First-principles data

ordered CoGa0.2Al0.8 (space group P4/mmm, tetragonal) was studied in HSE06, where its calculated energy band gap equals 0.00 eV.
Sc4P2SbAsO16 (space group Immm, orthorhombic) (uniaxially strained by -1.2% along [010]) was studied in HSE06, where its calculated energy band gap equals 2.71 eV.
Pt4Ni3PdAu4Al4 (space group I4mm, tetragonal) (fixed Pt4Ni3PdAu4Ga4 cell) was studied in HSE06, where its calculated energy band gap equals 0.00 eV.
Within HSE12s, CdHg2S2Se (space group R3m) is found to have a calculated energy band gap of 0.73 eV.